When Sb_Al in sapphire (aluminium oxide) (charge -1, spin 1/2, about C3 symmetry, nucleus: Sb with 3 O at 2.08 Å, part of the defect and with the most spin) is calculated with DD-PBE0 on HSE06 geometries, the ¹²¹Sb nuclear quadrupole coupling constant is 1005 MHz and the ∫(ρ↑ − ρ↓) dV over the atom's Voronoi cell is 0.543 electrons. We ran r2SCAN on HSE06 geometries on a nearest-neighbor Sb_Si–Siᵢ pair in silicon (Si) (charge 0, spin 1/2, about Cs symmetry, nucleus: Sb with 2 Si at 2.45 to 2.47 Å, part of the defect and with the most spin) and found that its ¹²¹Sb nuclear quadrupole coupling constant is -290 MHz and its ∫(ρ↑ − ρ↓) dV over the atom's Voronoi cell is 0.402 electrons. We ran DD-PBE0 on HSE06 geometries on Sb_Zn in zinc(II) oxide (ZnO) (charge +2, spin 1/2, about C3v symmetry, nucleus: Sb with 4 O at 1.99 Å, part of the defect and with the most spin) (remark: this charge is never the stable one) and found that its ¹²¹Sb nuclear quadrupole coupling constant is -30.6 MHz and its ∫(ρ↑ − ρ↓) dV over the atom's Voronoi cell is 0.227 electrons. We ran PBEsol on HSE06 geometries on Sb_N in gallium(III) nitride (GaN) (charge +2, spin 1, about C1 symmetry, nucleus: Sb with 4 Ga at 2.44 to 2.55 Å, part of the defect and with the most spin) (remark: the ground state is unsure) and found that its ¹²¹Sb nuclear quadrupole coupling constant is 619 MHz and its ∫(ρ↑ − ρ↓) dV over the atom's Voronoi cell is 0.698 electrons. We ran r2SCAN on HSE06 geometries on Sb_N in beta-silicon nitride (charge -1, spin 1/2, on the N site with 3 Si at a mean 1.74 Å, about Cs symmetry, nucleus: Sb with 3 Si at 2.36 to 2.39 Å, part of the defect, 2.36 Å from the atom with the most spin) (remark: this charge is never the stable one) and found that its ¹²¹Sb nuclear quadrupole coupling constant is 373 MHz and its ∫(ρ↑ − ρ↓) dV over the atom's Voronoi cell is 0.004 electrons. When Sb_Zr in monoclinic zirconium oxide (charge 0, spin 1/2, about C1 symmetry, nucleus: Sb with 6 O at 2.01 to 2.30 Å, part of the defect and with the most spin) is calculated with r2SCAN on HSE06 geometries (remark: this charge is never the stable one), the ¹²¹Sb nuclear quadrupole coupling constant is 128 MHz and the ∫(ρ↑ − ρ↓) dV over the atom's Voronoi cell is 0.322 electrons. We ran DD-PBE0 on HSE06 geometries on Sb_Si in α-quartz silicon dioxide (charge 0, spin 1/2, about C1 symmetry, nucleus: Sb with 4 O at 1.90 to 1.99 Å, part of the defect and with the most spin) and found that its ¹²¹Sb nuclear quadrupole coupling constant is -225 MHz and its ∫(ρ↑ − ρ↓) dV over the atom's Voronoi cell is 0.391 electrons.